We ran HSE06 on r²SCAN geometries on an O atom (bonded to 2 In and 1 Zn; 2.70 Å from the defect) at an O vacancy (charge +2; the missing O was bonded to 2 In and 2 Zn; nearest metals In at 2.2 Å, In at 2.3 Å, Zn at 2.4 Å, Zn at 2.8 Å and Zn at 3.0 Å) in amorphous In-Ga-Zn oxide (In:Ga:Zn = 3:1:1) (remark: such values missed their lab check; a learned potential made the glass) and found that its C_Q(¹⁷O) is -3.36 MHz. When a C–C defect pair (Cᵢ–Cᵢ) in c-Si (charge -1, spin 1/2, about Cs symmetry, nucleus: Si with 4 Si at 2.32 to 2.36 Å, 3.14 Å from the atom with the most spin, mean of 2 alike) is calculated with HSE06 (remark: the isotropic part lacks core polarization), the Si-29 contact hyperfine constant is -39.0 MHz and the b(²⁹Si) (A∥ = a + 2b) is -4.37 MHz. We ran PBEsol on H solute at the Σ19(116)[11̄0] symmetric tilt GB in bcc Mo (areal solute density 1.63 atoms/nm²) (remark: the same calculation in r2SCAN missed its lab check) and found that its most negative segregation energy among the sites, from the most stable site in bulk Mo (negative = attractive) is -0.94 eV. We ran LC-ωPBE-D3(BJ)/SMD//B3LYP-D4 on the aqueous cleavage of the Ge-Si bond of GeH2(SiH3)-SiH3 (a cluster model of SiGe) by water (helped by HF) (3 further explicit waters, etchant at 1 mol/L, direct path with no adduct) (remark: this method missed its lab check; the change with temperature is unreliable; ωB97M-V's barriers for Ge and SiGe are far above those from measured etch rates) and found that its log10(k_Eyring/s⁻¹) per bond at 80 °C with 1 mol/L etchant is -16.7. We ran transition-state theory on optB88-vdW//r²SCAN+rVV10 (no better than guessing on published processes) on the initial uptake of MoCl5 after the inhibitor butylphosphonic acid (100 Pa; a layer with a one-molecule gap in each cell wherever it stays) on bare Mo(110) vs. a-Ta₂O₅ (4.7 OH/nm²) (precursor supplied at 10 Pa) (remark: r2SCAN+rVV10 missed its lab check on sticking probabilities; first steps on ideal surfaces, not a film's selectivity; one patch of a glass that a learned potential made; the slab has a lower form; this approach missed its lab check on selectivity; uptake on Ta2O5 is rough) and found that its orders of magnitude by which uptake on Mo(110) is faster than on Ta₂O₅ at 250 °C is 0.0. When gaseous CuCp(C2Me2)⁺ (doublet, cation of: (2-butyne)(cyclopentadienyl)copper) is calculated with ωB97X-D3(BJ), the shortest distance from the central copper atom to a ligand carbon atom is 2.055 Å, the center-to-ligand d_max(Cu–C) is 2.246 Å and the C2Me2-Cu-Cp angle is 180 degrees. When an In atom (bonded to 5 O; 2.99 Å from the defect) at interstitial H (charge +1; as a hydroxyl; nearest metals In at 2.6 Å, Ga at 2.6 Å, In at 3.0 Å, Ga at 3.0 Å and Zn at 3.5 Å) in a-InGaZnO₄ at a low density of 5.53 g/cm³ is calculated with HSE06 on r²SCAN geometries (remark: such values missed their lab check, which had only other elements; a learned potential made the glass; includes a lasting rearrangement of the glass), the nuclear quadrupole interaction constant C_Q(¹¹⁵In) is -280 MHz. We ran HSE06 on r²SCAN+rVV10 geometries on Ti-doped Pbcn HfO₂ (6.25 cat.% Ti) (film constrained in plane to the (111) net of the polar phase, biaxially strained by +2%, own lowest-energy orientation, alloy modeled by one Hf₃₀Ti₂O₆₄ SQS) (remark: not checked against measurements) and found that its highest occupied state relative to that of the polar Pca2_1 film (anion alignment) is -0.24 eV and its CBO with respect to the polar Pca21 film, aligned at the anions is 0.29 eV.